Calculated properties

Li3Ta12O31 (lithium tantalum oxide) (Pm), (001) face, O-terminated, with Ta2O3 beneath by DFT (r2SCAN) => workfunction 5.3 eV
MgZnSnF6 (P312), (10-10) surface, ending in SnF2 over Mg and, on the other side, ending in Zn over 2 F by DFT (r2SCAN) => averaged surface energy E_surf 0.44 J m⁻², half the trace of the mean surface stress tensor (tensile positive) 0.3 N/m
MgTe (magnesium telluride) (F-43m), Sb incorporated on the Te sublattice by r2SCAN+rVV10 with HSE06 band edges => zero-phonon line (ZPL) for electron capture at q = 0 2.06 eV, Franck–Condon shift for electron capture at charge 0 0.44 eV, average phonon energy for electron capture in charge state 0 29 meV, lower bound on the HR factor for electron capture at charge 0 15.4, classical NMP barrier (e⁻ capture, initial charge state 0) 1.48 eV, emission peak energy for radiative electron capture in charge state 0 1.62 eV
Ni3Si0.75Fe0.25 (Pm-3m), random substitutional alloy by DFT (r2SCAN) => heat of formation -0.3 eV/atom